Crystal & Symmetry & System & Theory & Electronic density of states near the Fermi level (within about 0.4 eV) [states/eV per atom] \\
\hline
RhNiAs & P4/nmm & neutral As antisite on the Rh site, 24-atom supercell & DFT (PBEsol) & 0.401 \\
Na & Fm$\bar{3}$m & - & DFT (LDA) & 0.507 \\